DFT results

compound	symmetry	system	theory	remark	result
bare Mo(110)	-	surface Mo atom (bonded to 10 Mo, and to O of the adsorbate; 0.1 Å above the adsorbate-free surface's top heavy atom; one of 4 alike) beside intact adsorbed Ti(OiPr)4, coverage 0.65 per nm²	r2SCAN+rVV10	-	lower end of the Mo–Mo bond-length range 2.66 angstrom; maximum Mo–Mo bond length 3.21 angstrom; Mo(surface)-O(adsorbate) bond distance 2.39 angstrom
monoclinic ZrO2	P21/c	Cl on O's site next to Y on Zr's site, charge -1, spin 1/2, on the O site with 3 Zr at a mean 2.09 Å, about C1 symmetry, nucleus: Zr with 7 O at 2.06 to 2.29 Å, 3.11 Å from the atom with the most spin	HSE06	not checked against measurements; the sign means little, as η is near 1	⁹¹Zr quadrupole coupling constant C_Q 8.90 MHz; nuclear quadrupole coupling asymmetry η 0.97
the reaction BCl2* → BCl* + Cl* on Rh(100)	-	-	rev-vdW-DF2	this method missed its lab check; no saddle was found on the path	activation energy along the proposed path, from the adsorbed reactant 0.26 eV
GeH4 adsorbed on α-cristobalite SiO2(101) with 4.9 F per nm²	-	coverage 0.61 per nm², intact	ωB97M-V//r2SCAN+rVV10	not checked against measurements	adsorption energy E_ads (negative = exothermic) -0.22 eV
monoclinic hafnium dioxide	P21/c	oxygen-site selenium, charge +3, spin 1/2, on the O site with 3 Hf at a mean 2.08 Å, about C1 symmetry, nucleus: Se with 2 O at 1.93 to 1.98 Å and 3 Hf at 2.55 to 2.83 Å, part of the defect and with the most spin	HSE06	this charge is never the stable one; the isotropic part lacks core polarization; in a test radical the isotropic part was over 25% off the all-electron value	⁷⁷Se A-tensor principal component of least magnitude 863 MHz; ⁷⁷Se A-tensor principal component (middle by magnitude) 909 MHz; principal value of A(⁷⁷Se) with the largest magnitude 1693 MHz
gas-phase reaction Rh(hfac)(CO)2 + AlCl3 → RhCl(CO)2 + Al(hfac)Cl2	-	hfac: hexafluoroacetylacetonate	r2SCAN-D4//ωB97X-D3(BJ)	not checked against measurements	enthalpy change at 298 K from the separated reactants to the singlet activated complex of step 1 of 2 -72.7 kJ/mol
tetragonal germanium oxide	-	oxygen divacancy, charge +1, spin 1/2, about C2h symmetry, nucleus: O with 3 Ge at 1.86 to 1.97 Å, 1.97 Å from the atom with the most spin, mean of 4 alike	HSE06	-	smallest-magnitude principal value of the ¹⁷O hyperfine tensor -44.3 MHz; ¹⁷O A-tensor eigenvalue of intermediate magnitude -45.0 MHz; ¹⁷O A-tensor eigenvalue of largest magnitude -66.2 MHz; A_iso^core(¹⁷O) 4.93 MHz
surface reaction Ti(C6H6)2* → Ti(C6H6)* + C6H6* over Si-terminated C54-phase TiSi2(111) pre-covered by 13.2 H atoms per square nanometre	-	slab cell with a surface area of 1.82 nm²	harmonic transition-state theory on r2SCAN+rVV10//rev-vdW-DF2	the same calculation in rev-vdW-DF2 missed its lab check on clean surfaces' barriers; the layer has a lower arrangement that the search missed; the surface itself rearranges; counts from the reactant's rearranged layer; the search may have missed a lower arrangement of the layer; may include a further rebuilding of the surface; any barrier to entering the layer is left out; DFT didn't follow the whole path; the saddle is mainly another motion than the bond's breaking; may be too fast, as any rise to the separated fragments isn't counted	log₁₀ of the reaction probability per gas-surface collision at 300 °C, without blocking by the layer -5.0
amorphous oxide of In and Ga in the atomic ratio 1:1	-	In atom (bonded to 6 O and 1 H; to 5 O without the defect; 2.15 Å from the defect) at interstitial H (charge -1; as H on metal; nearest metals In at 1.8 Å, In at 2.1 Å, Ga at 2.7 Å, In at 3.2 Å and Ga at 3.4 Å)	HSE06 on r2SCAN geometries	such values missed their lab check, which had only other elements; a learned potential made the glass; usually not the lowest form at this charge; includes a lasting rearrangement of the glass	C_Q (e²qQ/h) of ¹¹⁵In 188 MHz
amorphous oxide of Ga and Zn in the atomic ratio 1:2	-	O atom (bonded to 4 Zn; 3.58 Å from the defect) at interstitial H (charge -1; as a hydroxyl; nearest metals Zn at 2.5 Å, Ga at 2.5 Å, Zn at 2.6 Å, Zn at 2.7 Å and Zn at 3.0 Å)	HSE06 on r2SCAN geometries	such values missed their lab check; a learned potential made the glass; metals trap two of the electrons, and in HSE06 such forms are almost never as stable as charge +1; includes a lasting rearrangement of the glass	¹⁷O C_Q -2.45 MHz
metal-ferroelectric-metal stack of (111)-oriented Pca2_1 Hf0.5Zr0.5O2 and Ir(111) electrodes at zero bias	-	6 cation planes thick, ordered alloy, fcc Ir strained to fit the film, abrupt single-domain model, polarization counted from cubic fluorite, with 1 O removed for each outermost cation at its top interface, polarized toward the top interface	RPBE on r2SCAN+rVV10 geometries	the same calculation in HSE06 missed its lab check	electron barrier Φ_e at the interface with negative bound polarization charge 1.77 eV; electron Schottky barrier height with polarization pointing toward the interface 1.21 eV; Φ_p (P pointing away from the interface) 2.33 eV; E_F − E_V at the interface that the polarisation points towards 2.89 eV
amorphous oxide of In and Ga in the atomic ratio 2:1	-	O atom (bonded to 2 In and 1 Ga; 2.98 Å from the defect) at an O vacancy holding two H (charge 0; as two H on metals; the missing O was bonded to 4 In; nearest metals In at 2.2 Å, In at 2.2 Å, In at 2.3 Å, In at 2.4 Å and Ga at 3.7 Å)	r2SCAN	such values missed their lab check; a learned potential made the glass; the sign means little, as η is near 1	¹⁷O C_Q 4.30 MHz; asymmetry parameter of the nuclear quadrupole interaction 0.92
(10-10)-oriented 180° wall in LiTaO3 (R3c)	-	X domain wall under a biaxial strain of +2% normal to the polar axis	HSE06 on r2SCAN+rVV10 geometries	not checked against measurements; the cell's two walls differ	activation energy per unit area for moving the entire domain wall one step 7.7 mJ/m²
amorphous-phase InGaZnO4	-	O atom (bonded to 1 In, 2 Ga and 1 Zn; 2.48 Å from the defect) at an O vacancy holding one H (charge -1; as H on metal; the missing O was bonded to 1 In, 1 Ga and 1 Zn; nearest metals Ga at 1.7 Å, Zn at 1.7 Å, In at 2.4 Å, Ga at 2.6 Å and In at 2.9 Å)	r2SCAN	not checked against measurements; a learned potential made the glass; it may ionize in a larger cell; metals trap two of the electrons, and in HSE06 such forms are almost never as stable as charge +1; without the cell's charged background, about 0.2 eV higher per unit of positive charge; with the core hole its sign may differ	initial-state contribution to the O 1s binding energy shift from the average over O atoms in the defect-free film -0.27 eV; defect-induced initial-state shift in the O 1s binding energy of the same atom -0.23 eV
HfSiO4	I41/amd	P on Si's site next to P on Si's site, charge 0, C1 symmetry, atom: the defect's P with the longer distance to its nearest O, with 3 O and 1 Si as neighbours	r2SCAN	the structure may be metastable in r2SCAN	largest wavenumber from the one-atom partial Hessian (rest of the lattice frozen) 725 cm⁻¹; Einstein-oscillator wavenumber ν̃_E for one atom vibrating along its second-stiffest axis in an otherwise rigid lattice 585 cm⁻¹; Einstein-oscillator wavenumber ν̃_E for one atom vibrating along its axis of smallest force constant in an otherwise rigid lattice 565 cm⁻¹
initially bare GaAs(110), after adsorbing 17.7 O per nm²	-	1.35 nm² cell	r2SCAN+rVV10	a rebuilt layer, which a real surface needn't reach; from a provisional projection	mean O-As ICOHP (added O bonded to 1 As and 1 Ga, with at least one of those over 0.6 Å above it) -8.00 eV; mean O-As bond order ICOBI (added O bonded to 1 As and 1 Ga, with at least one of those over 0.6 Å above it) 0.94; mean O-Ga ICOHP (added O bonded to 1 As and 1 Ga, with at least one of those over 0.6 Å above it) -6.33 eV; mean O-Ga bond order ICOBI (added O bonded to 1 As and 1 Ga, with at least one of those over 0.6 Å above it) 0.66